Simulation summary

Formula & System & Theory & Remark & Result \\
\hline
the gas-phase reaction Si(CH3)2(N(CH3)2)2 + Si(O)(OSiH3)3 → Si(CH2)(CH3)(N(CH3)2)2 + Si(OH)(OSiH3)3 & second reactant: a molecular model of a non-bridging oxygen, which is an Si-O radical; surface modeled: silica & r²SCAN-D4//ωB97X-D3(BJ) & not checked against measurements & 298 K activation enthalpy for the doublet channel measured from the separated-reactant asymptote -59.8 kJ/mol \\
gas-phase abstraction from MoO$_{2}$Cl$_{2}$ by atomic hydrogen to form MoO$_{2}$Cl and HCl & - & PW6B95-D3(BJ)//ωB97X-D3(BJ) & the same calculation in ωB97M-V missed its lab check on activation energies; a lower saddle may exist & 298 K activation enthalpy for the doublet channel measured from the separated-reactant asymptote 4.5 kJ/mol \\
gas-phase silyl group transfer between B(CH$_{3}$)$_{3}$ and SiH$_{4}$ producing CH$_{3}$B(CH$_{3}$)SiH$_{3}$ and CH$_{4}$ & - & r²SCAN-D4//ωB97X-D3(BJ) & not checked against measurements & activation enthalpy ΔH‡ at 298 K for the singlet pathway from isolated reactants 108.4 kJ/mol \\
gas-phase reaction Rh(Me-amd)(cod) + NH3 → Rh(NH2)(cod) + HMe-amd & Me-amd: N,N'-dimethylacetamidinato, cod: 1,5-cyclooctadiene & CCSD(T)//PBE0-D3(BJ) & not checked against measurements; the saddle lies below the separated products; the reactants first form a complex; the barrier from the reactants' complex may be much higher & apparent enthalpy barrier of the single step at 298 K, relative to infinitely separated reactants 1.0 kJ/mol \\
the gas-phase reaction Ga(OEt)3 → Ga(OH)(OEt)2 + C2H4 & - & r²SCAN-D4//PBE0-D3(BJ) & not checked against measurements & H$_{TS}$ − H$_{reactants}$ at 298 K, single step 237.8 kJ/mol \\
gas-phase reaction YH3 + NH3 → YH2(NH2) + H2 & - & PBE0-D3(BJ) & not checked against measurements; the reactants first form a complex; the barrier from the reactants' complex may be much higher & apparent enthalpy barrier of the single step at 298 K, relative to infinitely separated reactants -87.6 kJ/mol; entropic term ΔS‡ of the one-step barrier at 298 K and 1 bar, measured from separated reactants -140 J/(mol K) \\
gas-phase reaction Sn(dmamp)2 + HF → SnF(dmamp) + Hdmamp & dmamp: 1-dimethylamino-2-methyl-2-propoxo & ωB97M-V//PBE0-D3(BJ) & not checked against measurements; the saddle lies below the separated products; the reactants first form a complex; the barrier from the reactants' complex may be much higher & apparent enthalpy barrier of the single step at 298 K, relative to infinitely separated reactants -31.3 kJ/mol; one-step Gibbs activation energy at 298 K and 1 bar with respect to the free reactants 13 kJ/mol; one-step Gibbs activation energy at 500 K and 1 bar with respect to the free reactants 45 kJ/mol; one-step Gibbs activation energy at 700 K and 1 bar with respect to the free reactants 77 kJ/mol \\
gas-phase reaction TiCl4 + SiH4 → TiHCl3 + SiH3Cl & - & ωB97M(2)//PBE0-D3(BJ) & not checked against measurements & apparent enthalpy barrier of the single step at 298 K, relative to infinitely separated reactants 129.2 kJ/mol \\
the gas-phase ligand exchange In(CH3)3 + SiCl4 → In(CH3)2Cl + SiCl3CH3 & - & ωB97M-V//ωB97X-D3(BJ) & not checked against measurements & activation enthalpy ΔH‡ at 298 K for the singlet pathway from isolated reactants 92.1 kJ/mol \\
the gas-phase oxidative addition Pt(acac)2 + H2O → PtH(acac)2(OH) & acac: acetylacetonate & PBE0-D3(BJ)//ωB97X-D3(BJ) & the same calculation in ωB97M-V missed its lab check on activation energies & activation enthalpy ΔH‡ at 298 K for the singlet pathway from isolated reactants 195.0 kJ/mol \\
gas-phase reaction MoO2Br2 + Si(OCH3)(OSiH3)3 → MoO2(OSi(OSiH3)3)Br + CH3Br & second reactant: a molecular model of a methoxy group; surface modeled: silica & PBE0-D3(BJ)//ωB97X-D3(BJ) & not checked against measurements & activation enthalpy ΔH‡ at 298 K for the singlet pathway from isolated reactants 187.8 kJ/mol \\
gas-phase reaction Ni(dmamp)2 + H2 → NiH(dmamp) + Hdmamp & dmamp: 1-dimethylamino-2-methyl-2-propoxo & r²SCAN-D4//PBE0-D3(BJ) & not checked against measurements; the saddle lies below the separated products; a ground state's spin is unsure; the program warned about an electronic state; the products need a change of spin; oxidative addition wasn't searched & apparent enthalpy barrier of the single step at 298 K, relative to infinitely separated reactants 122.6 kJ/mol \\
the gas-phase ligand exchange ReF6 + Al(CH3)3 → Re(CH3)F5 + Al(CH3)2F & - & ωB97M-V//ωB97X-D3(BJ) & not checked against measurements; strong spin-orbit coupling is left out & 298 K activation enthalpy for the doublet channel measured from the separated-reactant asymptote 20.1 kJ/mol \\
the gas-phase reaction AlCl2(NHMe) → AlHCl2 + HN=CH2 & - & ωB97M-V//PBE0-D3(BJ) & not checked against measurements; the saddle lies below the separated products & H$_{TS}$ − H$_{reactants}$ at 298 K, single step 168.2 kJ/mol; G$_{TS}$ − G$_{reactants}$ at 298 K and 1 bar, single step 172 kJ/mol; G$_{TS}$ − G$_{reactants}$ at 500 K and 1 bar, single step 174 kJ/mol; G$_{TS}$ − G$_{reactants}$ at 700 K and 1 bar, single step 176 kJ/mol \\
Ga(CH$_{3}$)$_{3}$ + HCl → Ga(CH$_{3}$)$_{2}$Cl + CH$_{4}$ (gas-phase protonolysis) & - & ωB97M-V//ωB97X-D3(BJ) & this method missed its lab check on activation energies & activation enthalpy ΔH‡ at 298 K for the singlet pathway from isolated reactants 17.6 kJ/mol \\
the gas-phase insertion Si(CH3)3(N(CH3)2) + SiF2 → CH3N(CH3)Si(CH3)2SiF2CH3 & - & r²SCAN-D4//ωB97X-D3(BJ) & the same calculation in ωB97M-V missed its lab check on activation energies & activation enthalpy ΔH‡ at 298 K for the singlet pathway from isolated reactants 85.2 kJ/mol \\